Relaxed structures from a DFT study of C on Si's site next to Cl on C's site in SiC (P63mc)

They can include metastable forms and reference structures, such as a clean host or a free molecule. Learned potentials proposed many of the starting structures, and made any amorphous part.

A periodic cell (C200ClSi199, charge +1), relaxed in r2SCAN:
400
Lattice="15.3893 0 0 -7.6947 13.3275 0 0 0 20.1545" pbc="T T T"
Si 6.154 0 0.003
Si 9.235 0 0.003
Si 7.694 2.666 -0.002
Si -4.62 8.004 0.002
Si -1.54 8.005 -0.002
Si 1.54 8.005 -0.002
Si 4.62 8.004 0.002
Si 7.694 8 0.001
Si -6.156 10.668 0.014
Si -3.08 10.665 0.004
Si 0 10.666 0.001
Si 3.079 10.665 0.004
Si 6.156 10.668 0.014
Si -4.622 13.325 0.009
Si 4.621 13.325 0.009
C 0 0.008 1.867
C 3.057 0 1.916
C 6.149 0.001 1.895
C 9.239 0.001 1.895
C 12.332 0 1.916
C 1.553 2.687 1.866
C 4.614 2.671 1.889
C 7.694 2.667 1.89
C 10.774 2.671 1.889
C 13.836 2.687 1.866
C -3.083 5.341 1.886
C 0 5.343 1.89
C 3.082 5.341 1.886
C 6.157 5.333 1.889
C 9.232 5.333 1.889
C -4.623 8.006 1.891
C -1.542 8.005 1.89
C 1.541 8.005 1.89
C 4.623 8.006 1.891
C 7.694 7.996 1.887
C -6.166 10.679 1.909
C -3.085 10.667 1.894
C 0 10.667 1.891
C 3.085 10.667 1.894
C 6.166 10.679 1.909
Si 0 1.794 2.199
Si 3.088 1.777 2.513
Si 6.157 1.777 2.518
Si 9.232 1.777 2.518
Si 12.301 1.777 2.513
Si 7.694 4.445 2.52
Si -1.545 4.472 2.502
Si 1.545 4.472 2.502
Si 4.622 4.45 2.518
Si 10.767 4.45 2.518
Si -3.085 7.125 2.518
Si 0 7.129 2.519
Si 3.084 7.125 2.518
Si 6.158 7.112 2.523
Si 9.231 7.112 2.523
Si -4.627 9.783 2.538
Si -1.543 9.784 2.523
Si 1.542 9.784 2.523
Si 4.626 9.783 2.538
Si 7.694 9.766 2.535
Si -3.089 12.439 2.528
Si 0 12.441 2.523
Si 3.088 12.439 2.528
Si -6.189 12.448 2.58
Si 6.188 12.448 2.58
Cl 0 1.731 4.438
C 3.087 1.788 4.417
C 6.159 1.775 4.414
C 9.23 1.775 4.414
C 12.302 1.788 4.417
C 4.62 4.448 4.416
C 7.694 4.439 4.417
C 10.769 4.448 4.416
C -1.549 4.49 4.406
C 1.548 4.49 4.406
C -3.085 7.131 4.414
C 0 7.126 4.415
C 3.084 7.131 4.414
C 6.155 7.103 4.418
C 9.233 7.103 4.418
C 7.694 9.738 4.417
C -4.635 9.781 4.427
C -1.545 9.788 4.418
C 1.544 9.788 4.418
C 4.635 9.781 4.427
C -3.126 12.446 4.42
C 0 12.445 4.418
C 3.126 12.446 4.42
C -6.31 12.454 4.509
C 6.309 12.454 4.509
Si 4.651 2.675 5.047
Si 7.694 2.665 5.042
Si 10.738 2.675 5.047
Si 6.162 5.336 5.044
Si 9.226 5.336 5.044
Si 3.111 5.379 5.046
Si 12.277 5.379 5.046
Si -1.544 8.016 5.042
Si 1.544 8.016 5.042
Si 4.63 8.013 5.044
Si 7.694 7.986 5.045
Si 10.759 8.013 5.044
Si -3.1 10.663 5.044
Si 0 10.669 5.042
Si 3.099 10.663 5.044
Si -1.557 13.324 5.043
Si 1.556 13.323 5.043
Si 1.808 2.849 5.145
Si 13.581 2.849 5.145
Si 0 5.368 5.051
Si 6.211 10.669 5.08
Si 9.178 10.669 5.08
Si -4.691 13.314 5.06
Si 4.69 13.314 5.06
C 7.694 12.576 5.317
C 7.694 13.253 6.772
C 6.151 -0.001 6.928
C 9.238 -0.001 6.928
C 1.548 2.675 6.936
C 4.622 2.665 6.931
C 7.694 2.662 6.929
C 10.767 2.665 6.931
C 13.841 2.675 6.936
C 0 5.34 6.927
C 3.082 5.336 6.931
C 6.156 5.327 6.932
C 9.232 5.326 6.932
C 12.307 5.336 6.931
C -1.54 8.001 6.929
C 1.54 8.001 6.929
C 4.617 7.991 6.933
C 7.694 7.986 6.935
C 10.772 7.991 6.933
C -3.078 10.662 6.931
C 0 10.664 6.929
C 3.077 10.662 6.931
C -4.621 13.322 6.93
C 4.62 13.322 6.93
C 6.14 10.631 6.952
C 9.249 10.631 6.952
Si 1.509 0.848 7.503
Si 13.88 0.848 7.503
Si 7.694 11.522 7.504
Si 4.613 0.884 7.56
Si 7.694 0.884 7.559
Si 10.776 0.884 7.56
Si 0 3.572 7.56
Si 3.105 3.567 7.584
Si 6.162 3.553 7.566
Si 9.227 3.553 7.566
Si 12.283 3.567 7.584
Si -1.544 6.231 7.564
Si 1.544 6.231 7.564
Si 4.624 6.224 7.566
Si 7.694 6.216 7.566
Si 10.765 6.224 7.566
Si -3.083 8.887 7.562
Si 0 8.89 7.562
Si 3.083 8.887 7.562
Si 6.154 8.873 7.572
Si 9.235 8.873 7.572
Si -4.621 11.534 7.565
Si -1.541 11.548 7.56
Si 1.541 11.548 7.56
Si 4.621 11.534 7.565
C 1.521 0.876 9.413
C 13.868 0.876 9.413
C 0 3.554 9.442
C 7.694 11.535 9.438
C 4.613 0.886 9.452
C 7.694 0.885 9.453
C 10.776 0.886 9.452
C 3.078 3.551 9.461
C 6.156 3.55 9.458
C 9.233 3.55 9.458
C 12.311 3.551 9.461
C -1.54 6.219 9.455
C 1.539 6.219 9.455
C 4.616 6.215 9.459
C 7.694 6.212 9.46
C 10.772 6.215 9.459
C -3.08 8.883 9.457
C 0 8.884 9.455
C 3.079 8.883 9.457
C 6.156 8.873 9.464
C 9.233 8.873 9.464
C -4.618 11.546 9.456
C -1.54 11.548 9.455
C 1.539 11.548 9.455
C 4.617 11.546 9.456
Si 1.533 2.651 10.062
Si 4.62 2.659 10.082
Si 7.694 2.661 10.081
Si 10.769 2.659 10.082
Si 13.855 2.651 10.062
Si -3.079 5.332 10.083
Si 0 5.332 10.077
Si 3.078 5.332 10.083
Si 6.156 5.328 10.083
Si 9.232 5.328 10.083
Si -1.54 7.999 10.08
Si 1.54 7.999 10.08
Si 4.617 7.994 10.083
Si 7.694 7.99 10.086
Si 10.771 7.994 10.083
Si -3.08 10.66 10.079
Si 0 10.662 10.079
Si 3.079 10.66 10.079
Si 6.162 10.656 10.073
Si 9.226 10.656 10.073
Si -4.625 13.322 10.063
Si -1.54 13.324 10.077
Si 1.54 13.324 10.077
Si 4.625 13.322 10.063
Si 7.694 13.304 10.06
C 3.073 0 11.956
C 6.155 -0.001 11.966
C 9.234 -0.001 11.966
C 12.316 0 11.956
C 1.537 2.659 11.953
C 4.616 2.663 11.967
C 7.694 2.663 11.968
C 10.772 2.663 11.967
C 13.851 2.659 11.953
C -3.078 5.329 11.968
C 0 5.328 11.963
C 3.077 5.329 11.968
C 6.155 5.328 11.97
C 9.234 5.329 11.97
C -4.616 7.993 11.971
C -1.539 7.996 11.968
C 1.539 7.996 11.968
C 4.616 7.993 11.971
C 7.694 7.992 11.973
C -3.079 10.66 11.967
C 0 10.661 11.968
C 3.078 10.66 11.967
C 6.155 10.658 11.966
C 9.233 10.658 11.966
C 7.694 13.322 11.955
Si 0 1.769 12.586
Si 3.076 1.773 12.591
Si 6.156 1.774 12.598
Si 9.233 1.774 12.598
Si 12.312 1.773 12.591
Si -1.539 4.438 12.59
Si 1.538 4.438 12.59
Si 4.617 4.441 12.598
Si 7.694 4.44 12.6
Si 10.772 4.441 12.598
Si -3.078 7.108 12.599
Si 0 7.108 12.596
Si 3.077 7.108 12.599
Si 6.155 7.106 12.601
Si 9.233 7.106 12.601
Si -4.618 9.772 12.597
Si -1.54 9.774 12.598
Si 1.539 9.774 12.598
Si 4.617 9.772 12.597
Si 7.694 9.771 12.597
Si -6.158 12.435 12.59
Si -3.081 12.438 12.592
Si 0 12.438 12.597
Si 3.08 12.438 12.592
Si 6.157 12.435 12.59
C 0 1.776 14.485
C 3.077 1.776 14.488
C 6.156 1.776 14.493
C 9.233 1.776 14.493
C 12.312 1.776 14.488
C -1.539 4.441 14.487
C 1.538 4.441 14.487
C 4.616 4.442 14.493
C 7.694 4.442 14.495
C 10.772 4.442 14.493
C -3.078 7.109 14.494
C 0 7.109 14.491
C 3.077 7.109 14.494
C 6.155 7.108 14.496
C 9.233 7.108 14.496
C -4.617 9.773 14.494
C -1.539 9.775 14.494
C 1.539 9.775 14.494
C 4.616 9.773 14.494
C 7.694 9.773 14.494
C -6.156 12.439 14.488
C -3.079 12.44 14.49
C 0 12.44 14.494
C 3.078 12.44 14.49
C 6.155 12.439 14.488
Si 3.077 -0.001 15.11
Si 6.155 0 15.115
Si 9.234 0 15.115
Si 12.311 -0.001 15.11
Si -1.539 2.665 15.106
Si 1.539 2.665 15.106
Si 4.617 2.664 15.112
Si 7.694 2.665 15.116
Si 10.772 2.664 15.112
Si -3.078 5.332 15.111
Si 0 5.332 15.108
Si 3.078 5.332 15.111
Si 6.156 5.331 15.116
Si 9.233 5.331 15.116
Si -4.618 7.998 15.116
Si -1.539 7.998 15.115
Si 1.539 7.998 15.115
Si 4.617 7.998 15.116
Si 7.694 7.997 15.118
Si -6.156 10.662 15.113
Si -3.079 10.663 15.115
Si 0 10.663 15.116
Si 3.079 10.663 15.115
Si 6.155 10.662 15.113
Si -7.695 13.326 15.108
C 0 0.001 17.002
C 3.078 0.001 17.003
C 6.154 0.001 17.008
C 9.234 0.001 17.008
C 12.311 0.001 17.003
C -1.54 2.668 17
C 1.54 2.668 17
C 4.617 2.665 17.004
C 7.694 2.665 17.007
C 10.771 2.665 17.004
C -3.079 5.335 17.002
C 0 5.336 17
C 3.078 5.335 17.002
C 6.155 5.332 17.006
C 9.233 5.332 17.006
C -4.618 8 17.007
C -1.539 8 17.006
C 1.539 8 17.006
C 4.617 8 17.007
C 7.694 7.999 17.009
C -6.155 10.664 17.005
C -3.079 10.665 17.007
C 0 10.665 17.007
C 3.079 10.665 17.007
C 6.155 10.664 17.005
Si 1.541 0.889 17.622
Si 4.615 0.888 17.636
Si 7.694 0.889 17.637
Si 10.773 0.888 17.636
Si 13.848 0.889 17.622
Si 0 3.56 17.617
Si 3.082 3.559 17.621
Si 6.156 3.555 17.633
Si 9.232 3.555 17.633
Si 12.306 3.559 17.621
Si -1.54 6.224 17.63
Si 1.539 6.224 17.63
Si 4.618 6.224 17.633
Si 7.694 6.222 17.635
Si 10.77 6.224 17.633
Si -3.079 8.889 17.636
Si 0 8.889 17.635
Si 3.079 8.889 17.636
Si 6.156 8.889 17.638
Si 9.233 8.889 17.638
Si 7.694 11.548 17.628
Si -4.618 11.552 17.637
Si -1.54 11.552 17.637
Si 1.539 11.552 17.637
Si 4.618 11.552 17.637
C 1.539 0.893 19.524
C 4.611 0.889 19.539
C 7.694 0.889 19.535
C 10.777 0.889 19.539
C 13.849 0.893 19.524
C 0 3.563 19.52
C 3.087 3.565 19.521
C 6.156 3.556 19.531
C 9.232 3.556 19.531
C 12.301 3.565 19.521
C -1.54 6.225 19.53
C 1.54 6.225 19.53
C 4.62 6.226 19.531
C 7.694 6.222 19.53
C 10.769 6.226 19.531
C -3.08 8.89 19.533
C 0 8.889 19.532
C 3.079 8.89 19.533
C 6.157 8.893 19.537
C 9.232 8.893 19.537
C 7.694 11.548 19.528
C -4.62 11.555 19.538
C -1.541 11.553 19.535
C 1.54 11.553 19.535
C 4.62 11.555 19.538
Si 1.554 2.681 20.103
Si 4.621 2.667 20.15
Si 10.767 2.668 20.15
Si 13.834 2.681 20.103
Si -3.083 5.343 20.146
Si 0 5.344 20.143
Si 3.083 5.343 20.146
Si 7.694 13.316 20.113
Si 6.157 5.335 20.152
Si 9.231 5.335 20.152
